interstitial H atom near the interface of SiO2 with GaN(1-100), 0.1 Å into the amorphous SiO2 from interface 1, bonded to 1 N at charge +1, bonded to 1 N at charge -1, Fermi level at the VBM of GaN, against H2 molecules
functional: HSE06 hybrid DFT
remark: one site in one model; its depth differs with its charge; not checked against measurements
ΔE_f, charge state +1: -1.94 eV

GaAs in F-43m, As on Ga's site at the Ga core of the Lomer edge dislocation, Burgers vector 1/2⟨110⟩, line along ⟨110⟩, glide plane (001), core structure: 5/7 ring, one defect per 16.0 Å of line
functional: HSE06 on r²SCAN geometries
remark: the same calculation in r2SCAN missed its lab check in Si; includes the potential of a charged line, which depends on the cell; the crystal between the cell's cores is strongly sheared
binding energy to the dislocation, positive if they attract, Fermi level 47% of the way up the gap, charge +2 at the core and +1 in the bulk: 2.04 eV
segregation energy to the dislocation for charge state +2, sign chosen so that positive means attraction: 2.18 eV

CH3CHOH adsorbed on Ru(0001) precovered with 2.5 acac per nm², 1.59 nm² cell, acac: acetylacetonate
functional: rev-vdW-DF2
remark: this method missed its lab check on clean surfaces; the clean surface's cell may differ in width
ΔE_ads relative to the clean surface (positive = weaker adsorption): 0.25 eV

cleavage of the Si–Si bond in the Si cluster model SiH(SiH3)F-SiH3 by aqueous NH2O⁻, 3 further explicit waters, etchant at 1 mol/L, associative path
functional: ωB97M-V/SMD//B3LYP-D4
remark: this method missed its lab check; no saddle was found, so a constrained structure stands in for it
G(TS1) − G(separated reactants) for Si–O formation at 25 °C: 28.3 kJ mol⁻¹
Gibbs free energy of TS2 (Si–Si bond cleavage) relative to the separated reactants at 25 °C: 5.2 kJ mol⁻¹

the gas-phase dissociative ionization e⁻ + WF6(thf) → WF6⁺ + THF + 2 e⁻, thf: tetrahydrofuran
functional: PBE0-D3(BJ)//ωB97X-D3(BJ)
remark: not checked against measurements
thermodynamic threshold (T = 0 K): 13.87 eV

amorphous Ga-Zn oxide (Ga:Zn = 1:5), O atom (neighbours Zn at 1.92 Å (which has 4 O), Zn at 1.94 Å (4 O), Zn at 1.98 Å (4 O); 2.41 Å from the defect) at interstitial H (charge -1; as H on metal; nearest metals Zn at 1.7 Å, Zn at 1.7 Å, Zn at 2.2 Å, Zn at 2.8 Å and Zn at 3.4 Å)
functional: HSE06 on r²SCAN geometries
remark: such values missed their lab check; a learned potential made the glass; usually not the lowest form at this charge
C_Q (e²qQ/h) of ¹⁷O: -3.14 MHz
EFG asymmetry parameter η: 0.39

amorphous In-Ga-Zn oxide (In:Ga:Zn = 3:2:1), O atom (bonded to 1 In, 1 Ga and 1 Zn; 3.36 Å from the defect) at an O vacancy with one H 2.0 Å away (charge -1; as H on metal; the missing O was bonded to 3 In and 1 Ga; the metals nearest to the vacant site are Ga at 1.8 Å, In at 1.8 Å, In at 2.2 Å, In at 2.4 Å and Ga at 3.8 Å)
functional: r2SCAN meta-GGA
remark: such values missed their lab check; a learned potential made the glass; it may ionize in a larger cell; metals trap two of the electrons, and in HSE06 such forms are almost never as stable as charge +1
C_Q (e²qQ/h) of ¹⁷O: 3.74 MHz
EFG asymmetry parameter η: 0.67

hydroxylated monoclinic ZrO2(-111), with 4.5 bridging OH per nm², C atom (bonded to H, 2 C and Hf; one of 2 alike) of intact adsorbed HfCp(NMe2)3, coverage 0.75 per nm²
functional: PBEsol ΔSCF on r²SCAN+rVV10 geometries
remark: its lab check passed, but had no case like this; partly dissociated, with a bond stretched by over 18%; at best metastable, as a reacted form is lower; a bond of the surface opens
E_B(C 1s) (adsorbate-free surface E_vac = 0, calibrated to one experimental line): 288.45 eV